Simulation summary

crystal & symmetry & system & functional & remark & result \\
\hline
Pd4PtNb & Cmmm & neutral Pt vacancy (V_Pt), 36-atom cell, chemical potentials of the pure elements & DFT (r2SCAN) & - & energy of formation 1.80 eV \\
MoB & I41/amd & (100) surface, 7.8 Å film & DFT (r2SCAN) & - & average DOS within approximately ±0.2 eV of the Fermi level 0.643 states/eV per atom \\
Mg4TeS3O16 & P-43m & - & DFT (r2SCAN) & doubtful & harmonic mean of the directional hole effective masses 3.186 m₀ \\
CdCrO6I & P312 & - & DFT (r2SCAN) & not the ground state & magnetic moment per atom 0.33 μB/atom \\
Hg2Cu4Si2Te7S & P1 & - & DFT (r2SCAN) & - & harmonic mean of the directional hole effective masses 0.228 m₀; ΔE_mix vs. Pmn21 Cu2HgSiS4 and Pmn21 Cu2HgSiTe4 14.01 meV atom⁻¹ \\
PdRhSc2 & P4/mmm & (110)-oriented surface, 6.8 Å thick film & hybrid DFT (HSE06) & doubtful: it includes the strain energy of another functional's geometry & surface energy 1.45 J/m^2 \\
GaNi5Se8 & I-4m2 & neutral Ni vacancy (V_Ni) (6-fold site), calculated in a cell of 28 atoms & vdW-DF-cx & - & average DOS within approximately ±0.4 eV of the Fermi level 0.666 states/eV per atom \\
Ag2BeSiSe4 & I-4 & Mn incorporated on the Ag sublattice (Mn_Ag) (site 1 of 2), dopant: Mn, 10% & r2SCANh & doubtful: the moment doesn't fit the electron count, so bands are partly filled on this k-mesh & calculated largest gap near EF 2.212 eV; calculated HOMO-LUMO gap 0.000 eV; total magnetic moment per cell 4.25 Bohr magnetons; largest single-site spin moment (m_max) 4.148 Bohr magnetons \\
PbGeP2O8 & C2/c & - & DD-r2SCANH & - & calculated largest gap near EF 7.569 eV; calculated HOMO-LUMO gap 7.569 eV \\
Pt3Cu4Pb & P-1 & - & DFT (PBEsol) & - & average DOS within approximately ±0.4 eV of the Fermi level 0.357 states/eV per atom \\
AlInZr2 & Pmmm & (110)-oriented surface, 10.0 Å thick film & PBEsol+SOC & - & WF 4.17 eV \\
PtTeSe4 & P-1 & nanosheet, number of layers: 1 & optB88-vdW & doubtful & harmonic mean of the directional hole effective masses 1.048 m₀ \\